When the reaction BuSH → SBu* + H* (by S-H scission; BuSH = butanethiol) on (0001) facet of wurtzite-type ZnO bearing 5.6 bridging hydroxyl (OH) groups per square nanometer (1.08 nm² cell) is calculated with optB88-vdW//r2SCAN+rVV10 (remark: not checked against measurements; other bonds change too; the polar slab has an unscreened field), the reaction energy to the adsorbed products, relative to the separated reactants is -1.94 eV.